compound, case, functional, result
"(Al, Si)-codoped ZrO2 in the antipolar Pbca structure (12.5% and 6.25% cation substitution, respectively, with compensating vacancies at 3.12% of O sites)", "stress-free, Zr26Al4Si2O62 SQS supercell, one configuration", r²SCAN+rVV10, mean qB(Al) 2.60 e; mean qB(Zr) 2.68 e; mean qB(Si) 3.30 e; mean qB(O) -1.40 e
"Ca/Zr co-substituted Al0.75Sc0.25N in the layered hexagonal phase, kept flat, with cation-site fractions of 2.08% and 2.08%, respectively", "stress-free, Al34Sc12ZrCaN48 SQS supercell, one configuration", r²SCAN+rVV10, mean qB(Al) 2.51 e; mean qB(Sc) 1.88 e; mean qB(Ca) 1.38 e; mean qB(Zr) 2.34 e; mean qB(N) -2.33 e